Computed values

Compound; Space group; System; Theory; Remark; Pair association energy (negative favors association) [eV]
Rb6Zr3S2F16; P1, triclinic; short dopant–dopant distance; PBEsol; -; -3.297
Ti4Nb4Mo7Pb; Imma, orthorhombic; long dopant–dopant distance; HSE06; doubtful: it includes the strain energy of another functional's geometry; 0.678
Cu4Zn2Si2TeSe7; P1, triclinic; long dopant–dopant distance; r2SCANh; doubtful: it includes the strain energy of another functional's geometry; -0.035
Cr7Ge; P4/mmm; middle pair; MACE-MPA-0 (machine-learned potential); -; 0.065
Hf2Zr6AsP7; Fmm2; close pair; HSE06; doubtful: it includes the strain energy of another functional's geometry; -0.028
Mg9La16Y2; Cm, monoclinic; long dopant–dopant distance; HISS; doubtful: it includes the strain energy of another functional's geometry; -0.047
SnPt11Al4; Pm, monoclinic; long dopant–dopant distance; SOGGA; doubtful: it includes the strain energy of another functional's geometry; 0.604
Ga10Al6PSe13S2; P3m1, trigonal; middle pair; r2SCAN+D4; doubtful: the reference from which the result counts may be unsound; -0.337
La3Pd3Ag3Al5Ga; P1; middle pair; HISS; doubtful: it includes the strain energy of another functional's geometry; -0.047
Ta4CrMo5C4N6; Cm, monoclinic; middle pair; OFR2; doubtful: it includes the strain energy of another functional's geometry; -0.407
Mo4MgAl19; P1, triclinic; short dopant–dopant distance; r2SCAN; doubtful: the reference from which the result counts may be unsound; 0.210
Hf11WO3; P1, triclinic; short dopant–dopant distance; PBEsol; doubtful: the reference from which the result counts may be unsound; -0.462
Na6Ca3Ge3Se2Br16; P1, triclinic; short dopant–dopant distance; r2SCAN+D3(BJ)-ATM; -; -0.980
Ag10FeCu5; I4mm; far pair; LDA; doubtful: it includes the strain energy of another functional's geometry; 0.240
W9Mo2Si16; C2, monoclinic; middle pair; WC; doubtful: it includes the strain energy of another functional's geometry; -1.233
Ba2Pd4SbS7; Cm; close pair; r2SCAN+D3(BJ)-ATM; doubtful: the reference from which the result counts may be unsound; -0.974
CdIn5Al6N12; Pmm2, orthorhombic; long dopant–dopant distance; r2SCAN; -; -0.041
RuSi7Ge8; P-4m2; far pair; PBEsol; -; 0.164
Cu10In5B5As2S18; P1, triclinic; middle pair; OFR2; doubtful: it includes the strain energy of another functional's geometry; -0.276
Ti15Te10Br2; Cm, monoclinic; short dopant–dopant distance; r2SCAN+SOC; doubtful: it includes the strain energy of another functional's geometry; 0.012
Rb4Ag2As2SeS7; P1; middle pair; PET-OMat-S (machine-learned potential); -; -0.020
Pt8GaCu7; P2/m, monoclinic; long dopant–dopant distance; HSE06; doubtful: it includes the strain energy of another functional's geometry; 0.020
Mg7PbGe4; Cm; far pair; LAK; doubtful: it includes the strain energy of another functional's geometry; -1.363
Ni5SbGe2S8; I-4m2; far pair; r2SCAN+SOC; doubtful: it includes the strain energy of another functional's geometry; -0.162